Computed values

[rev-vdW-DF2] OH-terminated α-cristobalite SiO2(101) with 4.9 single Si-OH groups per nm², band of the Si-O stretch of OH bonded to Si (mixed with the bend of OH bonded to Si; motion of the slab's own bonds; 6 modes per cell) at the reacting site before the step O-SiMe3* + Si2Cl6 → O-Si(SiCl3)Cl2* + SiMe3Cl (earlier: SiMe3(NMe2) binds at O-H and loses NMe2 as HNMe2; SiCl3 = trichlorosilyl), computational cell 1.6 nm² in area (remark: such values missed their lab check in r2SCAN+rVV10): intensity-weighted mean harmonic frequency = 893 cm^-1